DFT results

Calculations on InZn3ScO6 in R3m with r²SCAN+D3(BJ) yield a computed max. energy gap near EF of 1.838 eV and a computed energy gap between occupied and unoccupied states of 1.838 eV.

Calculations on Rh3CaGe2 in P6/mmm with HSE06 yield an elastic stiffness coefficient c44 of 87.10 GPa, a polycrystalline Poisson's ratio ν (Hill average) of 0.269, a longitudinal wave speed cL in a polycrystal of 5.717 km s⁻¹, a vt (polycrystal) of 3.212 km s⁻¹ and a Debye temperature from elastic constants of 414.0 K.